{"formula": "ordered Ge2.5Si0.5N4", "sg": "F-43m", "case": "-2% biaxial strain in the (001) plane", "xc": "DFT-PBE", "electron band mass [m₀]": 0.38}